* Mo₃S₃Se₃Te₂W (Pm), under biaxial strain of +1.5% in the (001) plane: PBE+D3(BJ) conduction-band effective mass 0.64 m_e
* CdMn₂O₆Si (P3̄m1): DFT-LDA (remark: not the ground state) largest single-site spin moment (m_max) 3.807 μB
* TiBiAl2O6 (R3): DFT (PBE) density of states within about 0.2 eV of the Fermi energy 0.510 states/eV per atom, degree of spin polarisation around EF 99.93 %, largest single-site spin moment (m_max) 0.683 μB
* Br₂Cr₂IP (Pmm2), AFM stacking of FM (110) layers: rev-vdW-DF2 mean atomic volume 23.8 Å³/atom
* TaWCo₆ intermetallic (P6̄m2), ferromagnetic configuration: DFT (PBEsol) (remark: doubtful) mean atomic volume 11.3 Å³/atom
* InAl₂N₃ (indium aluminum nitride) (Cmc2₁): DFT-LDA conduction-band effective mass 0.26 m_e
* ScNbO₄ (scandium niobium oxide) (P4̄m2), at 8 GPa: DFT (PBE) volume change -4.376 %
* CoMn₂SnO₆ (cobalt manganese tin oxide) (R3): BLYP total magnetic moment per atom 0.90 Bohr magnetons per atom
* ordered Sn₀.₅Ge₀.₅O₂ (Cmmm): SevenNet-0 (machine-learned potential) lowest zone-centre optic mode frequency (negative when imaginary) 133.5 cm⁻¹
* Ba2TiSnO6 (Amm2): DFT (PBEsol) lattice parameter along the a axis 8.043 angstrom, b-axis length 5.769 angstrom, lattice parameter c 5.792 angstrom, density ρ 6.638 g/cc, average nearest-neighbour interatomic distance 2.121 angstrom, shortest bond length from Sn to its first coordination sphere 2.041 angstrom
* Ga4PAsSb2 (Cm): MACE-MPA-0 (machine-learned potential) Debye temperature (elastic) 274.6 K
* ordered Al₀.₇₅Ga₀.₂₅Te (I422), at 3 GPa: PET-MAD-S 1.6 (machine-learned potential) mean atomic volume 26.1 Å³/atom
* LaScAl₂O₆ (lanthanum scandium aluminum oxide) (P3̄m1): DFT (PBEsol) (remark: doubtful: it includes the strain energy of another functional's geometry) formation energy per atom -3.13 eV per atom
* C₃Ge₃PbSi₅ (Pm): DFT-LDA density of states within about 0.4 eV of the Fermi energy 0.179 states/eV per atom
* TiTaO₄ (titanium tantalum oxide) (P4̄m2): DFT (PBEsol) total magnetic moment per atom 0.15 Bohr magnetons per atom
* ordered Cd₀.₅Hg₀.₅Se (P3m1): DFT (PBEsol) mean atomic volume 28.7 Å³/atom